Simulation summary

monoclinic ClHK2O (space group P2_1/m), +2% uniaxial deformation along [001] | PBEsol+D3 | atomic volume 20.0 Å^3/atom
rhombohedral Al2MgO6Ti (space group R3), -2.4% uniaxial deformation along [0001] | r²SCAN | atomic volume 9.1 Å^3/atom